{"compound": "WAl3", "space_group": "I4/mmm", "method": "r2SCAN meta-GGA", "formation energy from the elements [eV atom⁻¹]": -0.12}
{"compound": "Sn2Ti2La2C", "space_group": "I4/mmm", "method": "r2SCAN meta-GGA", "net magnetic moment μ [μB/atom]": 0.28}